DFT results

## clean Si(001)-2×1, reaction S (adatom) + Si (top layer) → S (top layer) + Si (adatom) (an adatom's exchange into the top layer), 2.36 nm² cell
rev-vdW-DF2//r2SCAN+rVV10 results
remark: not checked against measurements; a bare dimer is flat rather than buckled in some state; its electronic state is in doubt
activation energy barrier (E_a): 1.69 eV
reverse barrier height E_b,rev: 0.80 eV

## CHCHCH + O → CHCHC + OH reaction with all species adsorbed on Rh(211)
optB88-vdW//rev-vdW-DF2 results
remark: not checked against measurements
surface reaction energy ΔE, each adsorbate in its own cell: -0.60 eV

## Σ43 (556)[1-10] symmetric tilt grain boundary in bcc Ta
RPBE results
remark: not checked against measurements; a lower structure may exist; may depend on the cell's size
interfacial work of separation: 3.94 J/m2

## amorphous InGaZnO4 of low density (4.75 g/cm³), O atom (bonded to 1 In, 1 Ga and 2 Zn at 1.83 to 2.42 Å), defect-free, quenched sample 7
LAK on r2SCAN geometries results
remark: such values missed their lab check; a learned potential made the glass
¹⁷O quadrupolar coupling constant C_Q: -3.04 MHz

## hydroxylated (0001) surface of α-Al2O3 with a bridging OH density of 15.3 nm⁻², reaction O-H* + O-TiCl3* → (O)2TiCl2* + HCl (later ligand exchange; following O-H* + TiCl4 → O-TiCl3* + HCl; the grafted Ti is bonded to one O and two OH of the surface), 1.37 nm² cell
transition-state theory on HSE06-D3(BJ)//r2SCAN+rVV10 results
remark: r2SCAN+rVV10 missed its lab check on barriers; the products lie above the transition state
log10 of k in 1/s for the activated step at a temperature of 100 °C: -0.3
log10 of k in 1/s for the activated step at a temperature of 200 °C: 2.5
log10 of k in 1/s for the activated step at a temperature of 300 °C: 4.3
log10 of k in 1/s for the activated step at a temperature of 400 °C: 5.6

## H elimination from cyclo[CH2CH2CHCHCH]* on Mo(110) to give CpH* + H*
rev-vdW-DF2 results
remark: this method missed its lab check
reaction barrier measured from the adsorbed reactant: 0.14 eV

## niobium nitride (P-6m2), vacancy-assisted Cu migration, on Nb's site, paired with a vacancy of Nb
RPBE on r2SCAN geometries results
remark: not checked against measurements; activation energies built on it missed their lab check
activation energy for migration within the (001) plane: 2.17 eV
E_m (3D), upper bound: 3.48 eV
highest saddle-point energy for solute jumps, relative to the most stable solute–vacancy pair: 0.82 eV

## wurtzite AlN with Zn on 4.17% of the cation sites and Hf on 4.17% of the cation sites, stress-free, one quasi-random Al44Zn2Hf2N48 cell
PBEsol results
remark: the same calculation in r2SCAN+rVV10 missed its lab check
kt²: 8.8 %

## layered hexagonal Al0.67Sc0.33N (layers constrained to be planar) doped with 12.5% Mg on the cation sublattice and charge-compensated by 4.17% vacancies on the N sublattice, stress-free, one quasi-random Al26Sc16Mg6N46 cell
r2SCAN+rVV10 results
effective coordination number (ECN) of N: 4.5
mean N bond length: 2.019 Å

## Ru_6/α-cristobalite SiO2(101) with 4.9 single Si–OH groups per nm², lowest form found, unreacted with the surface
r2SCAN+rVV10 results
remark: this method missed its lab check; may include a change of the surface itself; rests on an intact structure that is metastable against reacting with the surface; the program warned about an electronic state
energy required to detach a single atom from the cluster onto the bare surface as an isolated adatom: 4.24 eV

## the gas-phase dissociative electron attachment e⁻ + SiMe3(NHtBu) → SiMe2(NHtBu) + CH3⁻
r2SCAN-D4//ωB97X-D3(BJ) results
remark: not checked against measurements
thermodynamic threshold energy at 0 K: 3.67 eV

## amorphous oxide with a metal composition of In:Ga:Zn = 5:1:6, O atom (neighbours Ga at 1.85 Å (which has 4 O), Zn at 2.03 Å (4 O), In at 2.13 Å (5 O); 3.26 Å from the defect) at an O vacancy (charge +2; the missing O was bonded to 3 In; nearest metals In at 2.3 Å, In at 2.5 Å, In at 3.0 Å, In at 3.2 Å and In at 3.3 Å)
HSE06 on r2SCAN geometries results
remark: such values missed their lab check; a learned potential made the glass; includes a lasting rearrangement of the glass
¹⁷O quadrupolar coupling constant C_Q: 5.63 MHz
quadrupolar asymmetry parameter η_Q: 0.19

## C-type yttrium oxide, point defect F_O, charge 0, spin 1/2, about C1 symmetry, nucleus: F with 4 Y at 2.33 to 2.60 Å, part of the defect, 2.6 Å from the atom with the most spin
HSE06 results
remark: this charge is never the stable one
N↑ − N↓ in the atom's Voronoi cell: 0.009 electrons
s-projected spin magnetization within the atom's PAW sphere: 0.001 electrons
site-projected net spin of p character (PAW sphere): 0.002 electrons

## silicon nitride wet-etch step in which water, aided by H3PO4, cleaves the Si-N bond of the model cluster Si(NH2)F2-N(SiH3)2 in aqueous solution, 3 further explicit waters, etchant at 1 mol/L, associative path
ωB97M-V/SMD//B3LYP-D4 results
remark: this method missed its lab check
ΔE(IM3, adduct) relative to separated reactants: -116.0 kJ/mol
electronic energy of the fourth transition state relative to the separated reactants (Si-O breaks and H transfer): -73.5 kJ/mol
electronic energy of INT4 (adduct) relative to the separated reactants: -91.4 kJ/mol
electronic energy of the fifth transition state relative to the separated reactants (H transfer): -52.3 kJ/mol
E_el(INT5, adduct) − E_el(separated reactants): -83.7 kJ/mol
electronic energy of the sixth transition state relative to the separated reactants (Si-N breaks): -49.8 kJ/mol

## clean Si(001)-(2×1) surface, reaction C2H2(g) → C2H2* (addition to dangling bonds; one C atom bonds to each site) at neighbouring atoms of two dimers in one row (bare Si and bare Si), 2.36 nm² cell
transition-state theory on HSE06-D3(BJ)//r2SCAN+rVV10 results
remark: r2SCAN+rVV10 missed its lab check on barriers; a barrierless path may exist; a higher saddle may lie on the way; a state with two lone dangling bonds may have a lower, spin-polarized form; other bonds change too; the saddle may be that of another motion
log10 r (r in s⁻¹ per free site), from the gas phase at 1 Torr and 800 °C: 4.6
log10 r (r in s⁻¹ per free site), from the gas phase at 1 Torr and 1000 °C: 4.4
log10 of the rate coefficient in s⁻¹ for crossing the barrier from the path's starting point at 400 °C: 8.0
log10 of the rate coefficient in s⁻¹ for crossing the barrier from the path's starting point at 600 °C: 9.3
log10 of the rate coefficient in s⁻¹ for crossing the barrier from the path's starting point at 800 °C: 10.2
log10 of the rate coefficient in s⁻¹ for crossing the barrier from the path's starting point at 1000 °C: 10.8

## Y–Ce co-doped polar o-phase HfO2 (Pca2_1) with Y on 12.5% and Ce on 6.25% of cation sites, compensated by vacancies on 3.12% of O sites, stress-free, one quasi-random Hf26Y4Ce2O62 cell, uniform polarization reversal through the tetragonal structure
HSE06 on r2SCAN+rVV10 geometries results
remark: not checked against measurements; the polar phase is strongly distorted; the tetragonal structure is distorted; the reversed state isn't stable
barrier to reach the tetragonal phase: 11.9 meV per formula unit